Crystal, Case, Theory, Remark, Result
gas-phase protolysis SiH(CH3)3 + CH3C(O)OH → Si(CH3)3(OC(CH3)(O)) + H2, -, r²SCAN-D4//ωB97X-D3(BJ), -, enthalpy of reaction at 298 K -100.4 kJ/mol
bimolecular gas-phase exchange GaH₂F + BH₃ → GaH₃ + BH₂F, -, r²SCAN-D4//ωB97X-D3(BJ), not checked against measurements, enthalpy of reaction at 298 K -47.0 kJ/mol
gas-phase protolysis Ir(MeCp)(chd) + HBr → Ir(chd)Br + MeCpH, "MeCpH: 1-methylcyclopentadiene, chd: 1,3-cyclohexadiene", r²SCAN-D4//ωB97X-D3(BJ), the same calculation in ωB97M-V missed its lab check on transition metals' reaction enthalpies, enthalpy of reaction at 298 K 73.7 kJ/mol
gas-phase ligand exchange CrO2Cl2 + Al(N(CH3)2)3 → CrO2(N(CH3)2)Cl + Al(N(CH3)2)2Cl, -, PBE0-D3(BJ)//ωB97X-D3(BJ), not checked against measurements, enthalpy of reaction at 298 K -110.8 kJ/mol
gas-phase protolysis Sb(N(CH₃)₂)3 + HI → Sb(N(CH₃)₂)2I + HN(CH₃)₂, -, PW6B95-D3(BJ)//ωB97X-D3(BJ), -, enthalpy of reaction at 298 K -107.1 kJ/mol
gas-phase protolysis Rh(acac)(cod) + (CH3)2NNH2 → Rh(CH3N(CH3)NH)(cod) + Hacac, "Hacac: acetylacetone (enol), acac: acetylacetonate, cod: 1,5-cyclooctadiene", PW6B95-D3(BJ)//ωB97X-D3(BJ), the same calculation in ωB97M-V missed its lab check on transition metals' reaction enthalpies, enthalpy of reaction at 298 K 93.7 kJ/mol
gas-phase oxidative addition of CH₃CH₂I to the Rh amidinate Rh(Me-amd)(CO) to give Rh(Me-amd)(C₂H₅)I(CO), "Me-amd: N,N'-dimethylacetamidinate", PW6B95-D3(BJ)//ωB97X-D3(BJ), the same calculation in ωB97M-V missed its lab check on transition metals' reaction enthalpies, enthalpy of reaction at 298 K -170.8 kJ/mol
gas-phase oxidative addition Ir(EtCp)(CO) + CH4 → IrH(EtCp)(CH3)(CO), -, PW6B95-D3(BJ)//ωB97X-D3(BJ), the same calculation in ωB97M-V missed its lab check on transition metals' reaction enthalpies; strong spin-orbit coupling is left out, enthalpy of reaction at 298 K -151.0 kJ/mol
gas-phase protolysis TaH3Cp2 + HBr → TaH2Cp2Br + H2, -, r²SCAN-D4//ωB97X-D3(BJ), the same calculation in ωB97M-V missed its lab check on transition metals' reaction enthalpies, enthalpy of reaction at 298 K -89.0 kJ/mol
protolytic cleavage of a ligand from TaBr₅ by (CH₃)₂NNH₂ yielding Ta(CH₃N(CH₃)NH)Br₄ and HBr in the gas phase, -, PBE0-D3(BJ)//ωB97X-D3(BJ), the same calculation in ωB97M-V missed its lab check on transition metals' reaction enthalpies, enthalpy of reaction at 298 K -29.2 kJ/mol
the gas-phase oxidative addition Rh(CH2CHCH2)(CO)2 + PH3 → RhH(CH2CHCH2)(PH2)(CO)2, -, PW6B95-D3(BJ)//ωB97X-D3(BJ), "the same calculation in ωB97M-V missed its lab check on transition metals' reaction enthalpies; a species has a lower, rearranged form", enthalpy of reaction at 298 K 30.4 kJ/mol
gas-phase oxidative addition Ru(PhEt) + SiHCl3 → RuH(SiCl3)(PhEt), PhEt: ethylbenzene, PBE0-D3(BJ)//ωB97X-D3(BJ) (ωB97X-V for some structures), the same calculation in ωB97M-V missed its lab check on transition metals' reaction enthalpies; an atom bridges the metal and another atom in the product, enthalpy of reaction at 298 K -260.2 kJ/mol
the gas-phase abstraction Pt(CH3)2(CO)2 + NH2 → Pt(CH2)(CH3)(CO)2 + NH3, -, CCSD(T)//ωB97X-D3(BJ), the same calculation in ωB97M-V missed its lab check on transition metals' reaction enthalpies, enthalpy of reaction at 298 K -39.7 kJ/mol
gas-phase oxidative addition Rh(EtCp) + HI → RhH(EtCp)I, -, ωB97M-V//ωB97X-D3(BJ), this method missed its lab check on transition metals' reaction enthalpies, enthalpy of reaction at 298 K -224.3 kJ/mol; Gibbs free energy change for the reaction at 100 °C and 1 bar -162.8 kJ/mol; Gibbs free energy change for the reaction at 200 °C and 1 bar -145.7 kJ/mol; Gibbs free energy change for the reaction at 300 °C and 1 bar -128.7 kJ/mol; Gibbs free energy change for the reaction at 400 °C and 1 bar -111.6 kJ/mol
gas-phase reaction Hf(MeCp)2(CH3)2 + Si(OH)(CH3)(OSiH3)2 → Hf(OSi(CH3)(OSiH3)2)(MeCp)(CH3)2 + MeCpH, second reactant: a molecular model of a silanol beside a methyl; surface modeled: a low-k organosilicate; MeCpH: 1-methylcyclopentadiene, PBE0-D3(BJ)//ωB97X-D3(BJ), not checked against measurements, enthalpy of reaction at 298 K -18.6 kJ/mol
the gas-phase ligand exchange Rh(acac)(cod) + SiH2Cl2 → RhH(cod) + SiHCl2OC(CH3)(CHC(CH3)(O)), "acac: acetylacetonate, cod: 1,5-cyclooctadiene", r²SCAN-D4//ωB97X-D3(BJ), not checked against measurements, enthalpy of reaction at 298 K 114.1 kJ/mol
the gas-phase ligand exchange SiHCl(CH3)2 + Al(CH3)3 → SiH(CH3)3 + Al(CH3)2Cl, -, r²SCAN-D4//ωB97X-D3(BJ), not checked against measurements, enthalpy of reaction at 298 K -67.5 kJ/mol
the gas-phase oxidative addition RuH2(PF3)3 + CH3OH → RuH3(CH3O)(PF3)3, -, PW6B95-D3(BJ)//ωB97X-D3(BJ), "the same calculation in ωB97M-V missed its lab check on transition metals' reaction enthalpies; a species has a lower, rearranged form; a species is a high-lying quintet, not what would really form", enthalpy of reaction at 298 K 522.6 kJ/mol
protolytic elimination of CH₃OH from Si(OCH₃)₄ + HI to form SiI(OCH₃)₃ in the gas phase, -, PBE0-D3(BJ)//ωB97X-D3(BJ), -, enthalpy of reaction at 298 K 20.3 kJ/mol
the gas-phase reaction CHCCHCCO → CHCCHC + CO, -, CCSD(T)//PBE0-D3(BJ), "not checked against measurements; the program warned about an electronic state; a species has a lower, rearranged form", reaction enthalpy at 298 K 378.1 kJ/mol
homogeneous gas reaction VOCl₃ + SiCl₂ → VO(SiCl₃)Cl₂ (bond insertion), -, PBE0-D3(BJ)//ωB97X-D3(BJ), "the same calculation in ωB97M-V missed its lab check on transition metals' reaction enthalpies; a species has a lower, rearranged form", enthalpy of reaction at 298 K -136.6 kJ/mol
the gas-phase protolysis NbCl5 + CH3SH → Nb(CH3S)Cl4 + HCl, -, PW6B95-D3(BJ)//ωB97X-D3(BJ), the same calculation in ωB97M-V missed its lab check on transition metals' reaction enthalpies, enthalpy of reaction at 298 K 7.4 kJ/mol
protolytic elimination of HCl from Mo(NH₂)Cl₄ + NH₃ to form Mo(NH₂)₂Cl₃ in the gas phase, -, CCSD(T)//ωB97X-D3(BJ), the same calculation in ωB97M-V missed its lab check on transition metals' reaction enthalpies, enthalpy of reaction at 298 K 9.9 kJ/mol
the gas-phase ligand exchange Cu(iPr-amd) + SiCl4 → CuCl + SiCl3N(C(CH3)(NCH(CH3)2))(CH(CH3)2), "iPr-amd: N,N'-diisopropylacetamidinate", ωB97M-V//ωB97X-D3(BJ), not checked against measurements, enthalpy of reaction at 298 K -64.5 kJ/mol; Gibbs free energy change for the reaction at 100 °C and 1 bar -57.3 kJ/mol; Gibbs free energy change for the reaction at 200 °C and 1 bar -55.4 kJ/mol; Gibbs free energy change for the reaction at 300 °C and 1 bar -53.4 kJ/mol; Gibbs free energy change for the reaction at 400 °C and 1 bar -51.6 kJ/mol
gas-phase silylation ScCp2Cl + SiH4 → Sc(SiH3)CpCl + CpH, -, PW6B95-D3(BJ)//ωB97X-D3(BJ), not checked against measurements, enthalpy of reaction at 298 K 221.3 kJ/mol
"Ir(Me-amd)(CO)₂ + SiH₂Cl₂ → IrH(Me-amd)(SiHCl₂)(CO)₂ (oxidative addition, gas phase)", "Me-amd: N,N'-dimethylacetamidinate", PW6B95-D3(BJ)//ωB97X-D3(BJ), the same calculation in ωB97M-V missed its lab check on transition metals' reaction enthalpies, enthalpy of reaction at 298 K -72.8 kJ/mol
protolytic elimination of HCl from ZrHCl₃ + H₂ to form ZrH₂Cl₂ in the gas phase, -, CCSD(T)//ωB97X-D3(BJ), the same calculation in ωB97M-V missed its lab check on transition metals' reaction enthalpies, enthalpy of reaction at 298 K 203.7 kJ/mol
gas-phase ligand exchange Pt(CH3)3Cp + Zn(C2H5)2 → Pt(C2H5)(CH3)2Cp + Zn(C2H5)(CH3), -, PBE0-D3(BJ)//ωB97X-D3(BJ), not checked against measurements, enthalpy of reaction at 298 K -21.3 kJ/mol
bimolecular gas-phase exchange NbF₅ + BBr₃ → NbBrF₄ + BBr₂F, -, CCSD(T)//ωB97X-D3(BJ), not checked against measurements, enthalpy of reaction at 298 K -38.7 kJ/mol
bimolecular gas-phase exchange RuH₂(O)F₂ + AlH₃ → RuH₃(O)F + AlH₂F, -, PW6B95-D3(BJ)//ωB97X-D3(BJ), "not checked against measurements; a species has a lower, rearranged form", enthalpy of reaction at 298 K -216.9 kJ/mol
gas-phase oxygen transfer Ir(hfac)(CO)2 + N2O → IrO(hfac)(CO)2 + N2, hfac: hexafluoroacetylacetonate, ωB97M-V//ωB97X-D3(BJ), this method missed its lab check on transition metals' reaction enthalpies, enthalpy of reaction at 298 K 18.2 kJ/mol; Gibbs free energy change for the reaction at 100 °C and 1 bar 13.0 kJ/mol; Gibbs free energy change for the reaction at 200 °C and 1 bar 11.6 kJ/mol; Gibbs free energy change for the reaction at 300 °C and 1 bar 10.1 kJ/mol; Gibbs free energy change for the reaction at 400 °C and 1 bar 8.6 kJ/mol
protolytic elimination of HCl from YCl₃ + HCOOH to form Y(HCOO)Cl₂ in the gas phase, -, PW6B95-D3(BJ)//ωB97X-D3(BJ), the same calculation in ωB97M-V missed its lab check on transition metals' reaction enthalpies, enthalpy of reaction at 298 K -49.0 kJ/mol